First-principles data

We ran r²SCAN on an O atom (neighbours Ga at 1.83 Å (which has 3 O), Ga at 1.88 Å (5 O), Ga at 1.98 Å (5 O); 2.91 Å from the defect) at an O vacancy (charge +1; the missing O was bonded to 3 Ga; nearest metals Ga at 1.9 Å, Ga at 2.2 Å, Ga at 2.6 Å, Ga at 2.7 Å and Ga at 2.9 Å) in Ga₂O₃ (amorphous) (remark: a learned potential made the glass; this form is never the stable one in HSE06) and found that its local s spin magnetization inside the PAW sphere is 0.004 electrons and its p component of the local spin magnetization in the PAW sphere is 0.063 electrons.
We ran HSE06 on r2SCAN geometries on an O atom (neighbours Ga at 1.86 Å (which has 3 O), Zn at 1.95 Å (4 O), Zn at 2.09 Å (5 O), In at 2.27 Å (6 O); 3.51 Å from the defect) at an O vacancy holding one H (charge 0; as H on metal; the missing O was bonded to 1 In, 1 Ga and 1 Zn; nearest metals Ga at 2.0 Å, In at 2.0 Å, Zn at 2.1 Å, Zn at 2.8 Å and Ga at 3.0 Å) in amorphous InGaZnO₄ quenched at 3 K/ps (remark: a learned potential made the glass; it may ionize in a larger cell; this form is never the stable one in HSE06) and found that its local s spin magnetization inside the PAW sphere is 0.005 electrons and its p component of the local spin magnetization in the PAW sphere is 0.034 electrons.
We ran r²SCAN on an O atom (neighbours Ga at 1.85 Å (which has 4 O), Ga at 1.85 Å (3 O), Zn at 1.98 Å (4 O); 2.8 Å from the defect) at an O vacancy holding one H (charge 0; as H on metal; the missing O was bonded to 2 Ga and 1 Zn; nearest metals Ga at 1.7 Å, Zn at 2.0 Å, Ga at 2.8 Å, Ga at 3.3 Å and Ga at 3.3 Å) in amorphous In-Ga-Zn oxide (In:Ga:Zn = 1:3:2) (remark: a learned potential made the glass; it may ionize in a larger cell; this form is never the stable one in HSE06) and found that its local s spin magnetization inside the PAW sphere is 0.009 electrons and its p component of the local spin magnetization in the PAW sphere is 0.060 electrons.
When an In atom (neighbours O at 2.08, 2.13, 2.13, 2.18, 2.25 and 2.49 Å; nearest metal Zn at 3.09 Å; 5.25 Å from the defect) at an O vacancy (charge +1; the missing O was bonded to 1 In and 2 Zn; nearest metals Zn at 1.8 Å, In at 2.1 Å, Zn at 2.5 Å, In at 3.5 Å and In at 3.5 Å) in amorphous In-Zn oxide (In:Zn = 2:1) is calculated with LAK on r2SCAN geometries (remark: a learned potential made the glass; this form is never the stable one in HSE06), the local s spin magnetization inside the PAW sphere is 0.001 electrons, the p component of the local spin magnetization in the PAW sphere is 0.001 electrons and the d-projected spin population within the atomic PAW sphere is 0.000 electrons.
We ran LAK on r2SCAN geometries on an In atom (neighbours O at 2.04, 2.06, 2.12 and 2.21 Å; H at 1.89 Å; nearest metal Zn at 3.01 Å; 1.89 Å from the defect) at interstitial H (charge 0; as H on metal; nearest metals Zn at 1.7 Å, In at 1.9 Å, In at 3.4 Å, In at 3.5 Å and Zn at 3.6 Å) in amorphous In-Ga-Zn-O (In:Ga:Zn = 3:1:1) (remark: a learned potential made the glass; the structure isn't a minimum in HSE06; this form is never the stable one in HSE06) and found that its local s spin magnetization inside the PAW sphere is -0.001 electrons, its p component of the local spin magnetization in the PAW sphere is 0.010 electrons and its d-projected spin population within the atomic PAW sphere is 0.014 electrons.
We ran LAK on r2SCAN geometries on an In atom (neighbours O at 2.14, 2.18, 2.19, 2.20, 2.27 and 2.29 Å; nearest metal Ga at 3.02 Å; 3.91 Å from the defect) at an O vacancy (charge +1; the missing O was bonded to 2 In and 1 Ga; nearest metals In at 1.9 Å, Ga at 2.2 Å, In at 2.2 Å, Zn at 3.8 Å and In at 3.9 Å) in amorphous In-Ga-Zn-O (In:Ga:Zn = 2:1:1) (remark: a learned potential made the glass; this form is never the stable one in HSE06) and found that its local s spin magnetization inside the PAW sphere is -0.001 electrons, its p component of the local spin magnetization in the PAW sphere is -0.001 electrons and its d-projected spin population within the atomic PAW sphere is 0.000 electrons.
We ran LAK on r2SCAN geometries on an O atom (neighbours Ga at 1.90 Å (which has 5 O), Ga at 1.91 Å (4 O), Ga at 1.92 Å (3 O); 3.11 Å from the defect) at an O vacancy (charge +1; the missing O was bonded to 3 Ga; nearest metals Ga at 1.7 Å, Ga at 2.7 Å, Ga at 2.7 Å, Ga at 3.2 Å and Ga at 3.3 Å) in amorphous InGaO_x (In/Ga = 1/5) (remark: a learned potential made the glass; this form is never the stable one in HSE06) and found that its local s spin magnetization inside the PAW sphere is 0.006 electrons and its p component of the local spin magnetization in the PAW sphere is 0.044 electrons.
When a Ga atom (neighbours O at 1.83, 1.89 and 1.90 Å; H at 1.57 Å; nearest metal Ga at 3.00 Å; 1.57 Å from the defect) at an O vacancy holding one H (charge 0; as H on metal; the missing O was bonded to 3 Ga; nearest metals Ga at 1.7 Å, Ga at 2.2 Å, Ga at 2.4 Å, Ga at 3.1 Å and Zn at 3.5 Å) in amorphous GaZnO_x (Ga/Zn = 5/1) is calculated with LAK on r2SCAN geometries (remark: a learned potential made the glass; this form is never the stable one in HSE06), the local s spin magnetization inside the PAW sphere is -0.008 electrons, the p component of the local spin magnetization in the PAW sphere is 0.001 electrons and the d-projected spin population within the atomic PAW sphere is 0.012 electrons.
We ran LAK on r2SCAN geometries on an O atom (neighbours Ga at 1.93 Å (which has 4 O), Zn at 1.98 Å (4 O), Zn at 2.12 Å (5 O), Ga at 2.18 Å (5 O); H at 2.29 Å; 2.29 Å from the defect) at interstitial H (charge 0; as H on metal; nearest metals Zn at 1.7 Å, Ga at 1.9 Å, Ga at 2.7 Å, Zn at 2.9 Å and Ga at 2.9 Å) in amorphous Ga-Zn oxide (Ga:Zn = 1:2) (remark: a learned potential made the glass; the structure isn't a minimum in HSE06; this form is never the stable one in HSE06) and found that its local s spin magnetization inside the PAW sphere is 0.006 electrons and its p component of the local spin magnetization in the PAW sphere is 0.189 electrons.
We ran r²SCAN on an In atom (neighbours O at 2.07, 2.16, 2.29 and 2.63 Å; nearest metal Zn at 3.20 Å; 2.04 Å from the defect) with the most spin in its sphere at an O vacancy (charge +1; the missing O was bonded to 1 In and 2 Zn; nearest metals In at 2.0 Å, Zn at 2.5 Å, Zn at 2.9 Å, Zn at 2.9 Å and Zn at 3.0 Å) in amorphous In-Ga-Zn-O (In:Ga:Zn = 1:3:6) (remark: a learned potential made the glass; it may ionize in a larger cell; this form is never the stable one in HSE06) and found that its local s spin magnetization inside the PAW sphere is 0.182 electrons, its p component of the local spin magnetization in the PAW sphere is 0.076 electrons and its d-projected spin population within the atomic PAW sphere is -0.003 electrons.
We ran r²SCAN on a Ga atom (neighbours O at 1.82, 1.83, 1.86 and 1.90 Å; nearest metal Ga at 3.10 Å; 4.42 Å from the defect) at an O vacancy holding one H (charge 0; as H on metal; the missing O was bonded to 2 Ga and 1 Zn; nearest metals Ga at 1.6 Å, Ga at 1.9 Å, Zn at 2.5 Å, Zn at 3.0 Å and Zn at 3.3 Å) in amorphous GaZnO_x (Ga/Zn = 1/1) (remark: a learned potential made the glass; this form is never the stable one in HSE06) and found that its local s spin magnetization inside the PAW sphere is 0.001 electrons, its p component of the local spin magnetization in the PAW sphere is 0.001 electrons and its d-projected spin population within the atomic PAW sphere is 0.001 electrons.
We ran r²SCAN on a Ga atom (neighbours O at 1.83, 1.85, 1.85 and 1.85 Å; nearest metal In at 2.99 Å; 2.72 Å from the defect) at interstitial H (charge 0; as H on metal; nearest metals Zn at 1.9 Å, Ga at 2.7 Å, Ga at 3.0 Å, Ga at 3.2 Å and Zn at 3.4 Å) in amorphous In-Ga-Zn-O (In:Ga:Zn = 1:2:1) (remark: a learned potential made the glass; the structure isn't a minimum in HSE06; this form is never the stable one in HSE06) and found that its local s spin magnetization inside the PAW sphere is -0.001 electrons, its p component of the local spin magnetization in the PAW sphere is -0.002 electrons and its d-projected spin population within the atomic PAW sphere is 0.002 electrons.